DFT results

Crystal & Symmetry & System & Theory & Cell volume per atom [A^3/atom] \\
\hline
Ga₂S₂Se & P-3m1, no. 164 & external pressure of 2 GPa & rVV10 & 22 \\
Sn₄S₅Se₃ & R3m, no. 160 & -1.5% [1-100] uniaxial strain & PET-OMAD-S (machine-learned potential) & 24 \\
titanium orthosilicate & Pmn2₁, no. 31 & - & MACE-MPA-0 (machine-learned potential) & 9 \\
Zr3TiO8 & I-42m & - & CHGNet 0.3.0 (machine-learned potential) & 11 \\